At the PBE0-D3(BJ)//ωB97X-D3(BJ) level, the reaction RuF3(NH2)(g) + e⁻ → RuF3(g) + NH2⁺(g) + 2e⁻ (remark: not checked against measurements; a ground state's spin is unsure) shows a thermochemical threshold at 0 K of 13.58 eV.
According to r²SCAN with HSE06 band edges, interstitial Ru in hexagonal La2O3 [P-3m1] (remark: a lower state may be missing; less sure for a partly filled d or f shell; r2SCAN misplaces the host's 4f levels; an unsure finite-size correction; a charge may not be stable; the host's gap may be too narrow) has a trap level Et − Ev (5+/4+) of 1.00 eV, a trap depth Ec − Et (5+/4+) of 4.29 eV, a trap level Et − Ev (4+/3+) of 1.17 eV and a trap depth Ec − Et (4+/3+) of 4.11 eV.
At the PBE0-D3(BJ)//ωB97X-D3(BJ) level, the gas-phase dissociative ionization e⁻ + 1-C4H8 → allyl⁺ + CH3 + 2 e⁻ (parent molecule: 1-butene, allyl: allyl radical) shows a thermochemical threshold at 0 K of 11.23 eV.
At the ωB97M-V/C-PCM//B3LYP-D4 level, Si-O bond breaking by F⁻(aq) in SiO2 modeled as a Si(OSiH3)F2-OSiH3 cluster (with 3 extra explicit water molecules and 1 M etchant, via an associative route) (remark: this method missed its lab check) shows a Gibbs free energy of the reactant complex relative to the separated reactants at 25 °C of 24.3 kJ mol⁻¹, a ΔG of the first intermediate (adduct) vs. separated reactants at 25 °C of -12.1 kJ mol⁻¹, a free energy of the second transition state (formation of the Si–O bond) relative to the isolated reactants at 25 °C of 8.6 kJ mol⁻¹, a Gibbs free energy of the second intermediate (adduct) relative to the separated reactants at 25 °C of 3.3 kJ mol⁻¹, a relative free energy of TS3 (3 H transfers, 25 °C, isolated reactants = 0) of 49.1 kJ mol⁻¹ and a G_rel of the 3rd intermediate (adduct, T = 25 °C, zero at isolated reactants) of 23.9 kJ mol⁻¹.